DFT results

Formula & Space group & Theory & Shear modulus [GPa] & Young's modulus [GPa] \\
\hline
rubidium lithium oxide RbLiO & #62 & r2SCAN & 13 & 35 \\
triclinic CaGe$_2$O$_5$ & - & r2SCAN & 65 & 167 \\